Simulation summary

Crystal & System & Theory & Remark & Result \\
\hline
gaseous SnH3(CH3) & - & ωB97X-D3(BJ) & - & total dipole moment 0.78 D \\
GaN(0001), with three Cl for every four top Ga atoms & ligand transfer Cl* + Al(CH3)3 → CH3* + AlCl(CH3)2, which hands CH3 to a top Ga atom (originally bonded to 3 N and 2 Cl), 1.05 nm² cell & r²SCAN+rVV10 & not checked against measurements; other bonds change too; the polar slab has an unscreened field & ΔE_rxn (separated reactants → separated products) -0.60 eV; E_des of the gaseous product 0.45 eV \\
a bilayer of ZrSSe (S-Zr-Se from the bottom) on SnS2 in AbC AcB stacking & sites lettered from the bottom, anions in capitals, strained to a common lattice & r²SCAN+rVV10 & not checked against measurements & valence band maximum at the Γ point with respect to the top-surface vacuum level -6.162 eV; layer 1 contribution to the VBM (layers counted from the bottom) 0.00 %; layer 2 contribution to the VBM (layers counted from the bottom) 100 %; energy of the conduction band bottom at M with the top-side vacuum level set to zero -5.377 eV; CBM weight on layer 1 from the bottom 45 %; CBM weight on layer 2 from the bottom 55 % \\
In-Ga-Zn oxide (amorphous, 10:1:1 metal atomic ratio) & O atom (bonded to 3 In and 1 Zn; 2.77 Å from the defect) at interstitial H (charge -1; as H on metal; nearest metals In at 1.8 Å, Zn at 2.2 Å, In at 2.8 Å, In at 3.2 Å and In at 3.2 Å) & LAK on r²SCAN geometries & such values missed their lab check; a learned potential made the glass; usually not the lowest form at this charge; includes a lasting rearrangement of the glass & ¹⁷O NMR quadrupolar coupling parameter C_Q 2.29 MHz \\
Si(100)-(2×1), with one Cl on each dimer atom & etch step (*Si)2(*SiCl)SnCl + Cl2(g) → (*Si)2SnCl2 + *SiCl2 (Cl2 breaking the Sn-Si dimer bond; Sn in place of the reacting Si atom), 1.18 nm² cell & HSE06-D3(BJ)//r²SCAN+rVV10 & not checked against measurements & adsorption energy ΔE_ads of the unreacted species (more negative = more strongly bound) -0.23 eV; relative energy of the product at the best site found (separated reactants as zero) -1.88 eV \\
S substituting for Si at the tetragonal WSi2(110)/Ta-terminated WC-type TaN(0001) coincidence interface & 1 solute per 0.71 nm², 4:9 surface unit cell match, twist angle 0.2°, TaN strain 3.1% and 2.3% & r²SCAN & not checked against measurements; an idealized interface, with no sites tried inside the TaN; the host has moments that may be an artifact; the conductor would break within itself first & impurity segregation energy to the cleaved TaN face from substitutional solution in bulk WSi2 (negative favours segregation) -5.05 eV \\
amorphous Si30B8O72 (borosilicate glass, 4 B : 15 Si) & one HF molecule, at one cell's bottleneck, in a ring of 8 Si and 8 O atoms, centred 1.85 Å from the nearest atom of the undisturbed glass, closest contact H to O 1.63 Å & transition-state theory on r²SCAN+rVV10 & not checked against measurements; the glass is a bond-switching model; may hold only below about 10^3 Pa; uncertain by an order of magnitude or more; a real film may be far more permeable & log₁₀ gas permeability in mol·m/(m²·s·Pa), that cell, dilute limit, 25 °C -15.1 \\
α-Si3N4 & Al_i & DD-RSH-CAM & a lower state may be missing; the carriers may be the host's own; a charge may not be stable; this method missed its lab check & lowest stable net charge -5 e \\